intermetallic Zn$_6$Ga$_2$Al (space group C2/m) by r2SCAN → colour CIELAB (L*) 92, colour CIELAB (a*) -1, colour CIELAB (b*) -1, colour CIELAB (C*) 2
nickel zirconium germanide (Ni$_2$ZrGe) (space group Cmcm) by r2SCAN → colour CIELAB (L*) 79, colour CIELAB (a*) 0.00, colour CIELAB (b*) 4, colour CIELAB (C*) 4
intermetallic Mg$_6$CuAg (space group I4/mmm) by r2SCAN → colour CIELAB (L*) 94, colour CIELAB (a*) -1, colour CIELAB (b*) -1, colour CIELAB (C*) 2
AgScSbS$_4$ (space group Imma) by r2SCAN → colour CIELAB (L*) 61, colour CIELAB (a*) -5, colour CIELAB (b*) 2, colour CIELAB (C*) 6
Hf$_2$CTe (space group P6$_3$/mmc) by r2SCAN → colour CIELAB (L*) 73, colour CIELAB (a*) 2, colour CIELAB (b*) 12, colour CIELAB (C*) 12
intermetallic Hf$_2$Nb$_2$Rh (space group I4/mmm) by r2SCAN → colour CIELAB (L*) 80, colour CIELAB (a*) 1, colour CIELAB (b*) 0.00, colour CIELAB (C*) 1
intermetallic In$_3$Ga$_8$ (space group Immm) by r2SCAN → colour CIELAB (L*) 91, colour CIELAB (a*) -1, colour CIELAB (b*) -1, colour CIELAB (C*) 1
intermetallic Ba$_2$Pd$_2$Pt (space group Immm) by r2SCAN → colour CIELAB (L*) 72, colour CIELAB (a*) 1, colour CIELAB (b*) -3, colour CIELAB (C*) 3
barium aluminum germanide (Ba$_3$Al$_2$Ge$_4$) (space group C2/m) by r2SCAN → colour CIELAB (L*) 72, colour CIELAB (a*) 2, colour CIELAB (b*) 3, colour CIELAB (C*) 3
Ni4HoB (space group P6/mmm) by r2SCAN → colour CIELAB (L*) 83, colour CIELAB (a*) 0.00, colour CIELAB (b*) 3, colour CIELAB (C*) 3
intermetallic MnRu$_3$Al$_2$ (space group Cmmm) by r2SCAN → colour CIELAB (L*) 74, colour CIELAB (a*) 5, colour CIELAB (b*) -2, colour CIELAB (C*) 6
rubidium molybdenum arsenide (Rb$_2$Mo$_3$As$_3$) (space group P-6m2) by r²SCAN+rVV10 → colour CIELAB (L*) 72, colour CIELAB (a*) -1, colour CIELAB (b*) 1, colour CIELAB (C*) 2
strontium calcium gold silicide (SrCaAuSi$_3$) (space group Fmmm) by r2SCAN → colour CIELAB (L*) 71, colour CIELAB (a*) -3, colour CIELAB (b*) -3, colour CIELAB (C*) 4
intermetallic Ca$_3$Ga$_4$Al$_7$ (space group C2/m) by r2SCAN → colour CIELAB (L*) 83, colour CIELAB (a*) 0.00, colour CIELAB (b*) -2, colour CIELAB (C*) 2
Sc3Cu3Zn8 (space group Immm) by r2SCAN → colour CIELAB (L*) 81, colour CIELAB (a*) 2, colour CIELAB (b*) 10, colour CIELAB (C*) 10
NiAu4Zn2 (space group I4/mmm) by r2SCAN → colour CIELAB (L*) 87, colour CIELAB (a*) 0.00, colour CIELAB (b*) 6, colour CIELAB (C*) 6